Computed values

A Ga atom (neighbours O at 1.78, 1.84, 1.86 and 1.97 Å; nearest metal Ga at 2.94 Å; 3.69 Å from the defect) at an O vacancy with one H 3.6 Å away (charge 0; as H on metal; the missing O was bonded to 1 In, 2 Ga and 1 Zn; the metals nearest to the vacant site are Ga at 1.8 Å, Zn at 2.7 Å, Ga at 3.0 Å, Ga at 3.4 Å and Ga at 3.7 Å) in low-density amorphous structure of InGaZnO4 at 4.75 grams per cubic centimetre was studied in HSE06 on r2SCAN geometries (remark: a learned potential made the glass; this form is never the stable one in HSE06), where its local s spin magnetization inside the PAW sphere equals 0.002 electrons, its p-orbital spin population in the atom's PAW sphere equals 0.004 electrons and its spin-up minus spin-down d occupation in the atom's PAW sphere equals 0.001 electrons.